* orthorhombic perovskite strontium zirconium trioxide (Pnma): HSE d_max from O to its first coordination shell 2.097 Å
* CaCu2O3 (Pmmn), (001) biaxial strain, ε = +1%: r²SCAN d_max from O to its first coordination shell 2.060 Å, ε⊥ (normal to the (001) plane) -1.137 %
* BiLa2O4Te2Y (Amm2), uniaxial strain ∥ [010]: -3%: r²SCAN d_max from O to its first coordination shell 2.378 Å, mean strain normal to the load axis 0.869 %
* selenious anhydride (P212121), P = 1 GPa: HSE06+D3 d_max from O to its first coordination shell 1.841 Å, volumetric strain -4.928 %
* CuFeO4Sr2 (C2/m), P = 3 GPa: HSE d_max from O to its first coordination shell 1.864 Å, volumetric strain -4.593 %
* Ag5BiO5 (C2/m), +1.6% biaxial strain in the (001) plane: r²SCAN d_max from O to its first coordination shell 2.463 Å, ε⊥ (normal to the (001) plane) -1.770 %
* CuO (Cmce), +1% uniaxial strain along [100]: r²SCAN d_max from O to its first coordination shell 1.974 Å, mean strain normal to the load axis -0.571 %
* Ag3InO8P2 (C2/m), (001) biaxial strain, ε = +3%: HSE d_max from O to its first coordination shell 1.555 Å, ε⊥ (normal to the (001) plane) -4.377 %
* Bi2MgO4 (C2/m), P = 1.5 GPa: HSE d_max from O to its first coordination shell 2.329 Å, volumetric strain -3.208 %
* HfO3 (Cmcm), (010) biaxial strain, ε = -1%: r²SCAN+D3(BJ) d_max from O to its first coordination shell 2.172 Å, ε⊥ (normal to the (010) plane) 0.832 %
* baddeleyite-type titanium(IV) oxide (P21/c), uniaxial strain ∥ [010]: +3%: HSE d_max from O to its first coordination shell 2.276 Å, mean strain normal to the load axis -0.840 %
* C14H14N4O6 (P-1): HSE06+D3 d_max from O to its first coordination shell 1.267 Å